Calculated properties

crystal	symmetry	functional	result
CrMo3	No. 223	PET-OMAD-S (machine-learned potential)	bulk modulus 256 GPa
SnZnMg	No. 216	RPA@r²SCAN	energy of formation -0.12 eV per atom